According to r2SCAN, rhombohedral CaSc3Pt8 (#160) has an average imaginary part of the interband relative permittivity (800–2500 nm) of 39. According to r2SCAN, tetragonal Pd9SnSb2 (#123) has a Bader volume averaged over Pd sites of 16.0 Å³, a Bader volume averaged over Sn sites of 15.7 Å³ and a Bader volume averaged over Sb sites of 17.3 Å³. According to r2SCAN+rVV10, rhombohedral RaSr4Cl10 (#166) has a number of electrons in occupied 3p states per Cl atom of 5.8 and an occupied Cl 3p band center relative to the valence band maximum of -1.25 eV. At the r2SCAN level, monoclinic NiCo2Se4 shows a logarithmic volume derivative of the magnetic moment of 2.95 and a bulk modulus of 75.9 GPa. According to r2SCAN+U, Ba2NiTaO6 (Fm-3m) has an absolute value of the spin moment μ_S at the Ni site (SOC included) of 1.41 μB and a net spin moment with SOC of 1.00 μB per formula unit. According to r2SCAN+U, rhombohedral Fe3W(PO4)6 (#146) has a logarithmic volume derivative of the magnetic moment of 0.35 and a bulk modulus of 43.7 GPa. According to r2SCAN, monoclinic LaYC4 (#12) has a bulk modulus K of 106 GPa. According to r2SCAN, tetragonal Hf2Cu3Au (#99) has a net magnetic moment μ of 0.09 μ_B/atom. According to r2SCAN, rhombohedral Sc4Ir2Pd (#166) has an unscreened Drude plasma frequency ħω_p of 4.10 eV, an energy of the lowest plasmon mode of 11.26 eV, an opaque-surface solar absorptance α_sol of 47 %, a fraction of daylight transmitted by a 10-nm-thick film of 26 %, an energy width ΔE of the hyperbolic window of 0.00 eV and an average imaginary part of the interband relative permittivity (800–2500 nm) of 23. At the r2SCAN+U+rVV10 level, monoclinic In2CrF5 (#12) shows an electron effective mass m* of 1.40 m_0. At the r2SCAN level, trigonal Ca2Mg12In7 (#147) shows a ρ × λ (worst axis) of 32.9 ×10⁻¹⁶ Ω m². At the r2SCAN level, tetragonal YCo2P2 (#139) (remark: metallic, and in good metals electrons carry most of the heat) shows a ratio of bulk modulus to shear modulus of 1.41, a v_l of 6.82 km/s, a shear sound velocity of 4.12 km/s, an average sound speed v_avg of 4.55 km/s, a T_D of 566 K and a κ_min of 1.5 W/(m·K). At the r2SCAN+rVV10 level, monoclinic La6BiAs2Te3 (#12) shows a nearest-neighbour La–As distance of 3.05 Å, a nearest-neighbour La–Te distance of 3.20 Å and a nearest-neighbour La–Bi distance of 3.21 Å. At the r2SCAN level, tetrahedrite Cu12Sb4S13 shows a number of electrons in occupied 3d states per Cu atom of 9.7, an E_F-referenced center of mass of the occupied Cu 3d partial DOS of -2.05 eV, a number of electrons in occupied 5s states per Sb atom of 1.8, an E_F-referenced center of mass of the occupied Sb 5s partial DOS of -8.95 eV, a number of electrons in occupied 5p states per Sb atom of 2.6 and a number of electrons in occupied 3p states per S atom of 4.8. At the r2SCAN level, Hf3TiZn8 (P3m1) shows a heat of formation of -0.29 eV atom⁻¹. According to r2SCAN, orthorhombic Ag4S2F (#63) has a ρ × λ (worst axis) of 510 ×10⁻¹⁶ Ω m². According to r2SCAN, Pd4SnAs (Pnma) has a nearest-neighbour Pd–As distance of 2.49 Å and a nearest-neighbour Pd–Sn distance of 2.65 Å. At the r2SCAN shifted to the HSE06 gap level, monoclinic Ag3RhF6 (#14) shows a refractive index at 21° from [001] at a wavelength of 589 nm of 1.85, a refractive index at 589 nm for light polarized at 11° to a of 1.86 and an index of refraction along b at a wavelength of 589 nm of 1.89. According to r2SCAN+rVV10, Na2SbBr5 (C2) has an electron effective mass for density of states calculations of 3.2 m_0, a 300 K effective density of conduction-band states N_C of 1.4e+20 per cm³, a gap to the next-higher conduction band of 1.70 eV, a hole mass of 0.97 m_0, a hole DOS effective mass of 2.1 m_0 and a N_V (300 K) of 7.4e+19 per cm³. According to r2SCAN, Ag3(AsF6)Br2 (C2/m) has a distance to the convex hull of 0.0 meV per atom, a cohesive energy of 3.16 eV atom⁻¹ and a ρ_calc of 5.14 g/cm^3. At the r2SCAN shifted to the HSE06 gap level, monoclinic Sr2TmSbO6 (#14) shows a refractive index in the long-wavelength limit of 1.87, an electronic dielectric constant of 3.49, a n(589 nm) of 1.89, a birefringence in the long-wavelength limit of 0.009, a birefringence value (Δn) at λ = 589 nm of 0.010 and an Abbe number (ν_d) of 50. According to r2SCAN, Cs2KFe(CN)6 (P21/c) has a number of electrons in occupied 2p states per C atom of 2.5, an occupied C 2p band center relative to the valence band maximum of -3.38 eV, a number of electrons in occupied 2p states per N atom of 3.7 and an occupied N 2p band center relative to the valence band maximum of -2.71 eV. According to r2SCAN+rVV10, Cs2La2PaS6 (C2/m) has a m_h* (∥ a) of 31 m_0 and a hole effective mass along [010] of 49 m_0. At the r2SCAN level, monoclinic BaNdReN4 (#11) shows a heat of formation of -1.07 eV atom⁻¹.